Simulation summary

FrCm(SeO4)2 (space group P-3); r²SCAN; hole effective mass in the ab plane: 14 m0
BaSr2PbO5 (space group Immm); r²SCAN; b-axis hole mass m_h,b: 0.74 m0; effective hole mass along the crystallographic c axis: 6.7 m0; effective mass of holes in the a direction: 15 m0
BaGa2Te4 (space group Cccm); r²SCAN+rVV10; b-axis hole mass m_h,b: 0.68 m0; effective mass of holes in the a direction: 0.75 m0; effective hole mass along the crystallographic c axis: 0.95 m0
As2O3 (space group C2); r²SCAN+rVV10; b-axis hole mass m_h,b: 0.85 m0; effective hole mass m_h parallel to [10−1]: 1.1 m0; effective mass of holes at 21° to the ab-plane normal: 4.9 m0
Rb2WF7 (space group C2/c); r²SCAN+U; b-axis hole mass m_h,b: 29 m0; m_h at 7° to [001]: 45 m0
Cr2PaMoO8 (space group C2); r²SCAN+U; effective mass of holes at 11° to the ab-plane normal: 1.3 m0; b-axis hole mass m_h,b: 3.8 m0; m_h at 11° to [100]: 16 m0
CsTa(AsO4)2 (space group C2/m); r²SCAN; b-axis hole mass m_h,b: 4.4 m0; effective hole mass 11° away from the [10−1] direction: 7.2 m0; effective hole mass 12° away from the [101] direction: 12 m0
GaAl2CrS6 (space group C2/c); r²SCAN; m_h at 12° to [100]: 0.96 m0; b-axis hole mass m_h,b: 1.8 m0; effective mass of holes at 12° to the ab-plane normal: 3.0 m0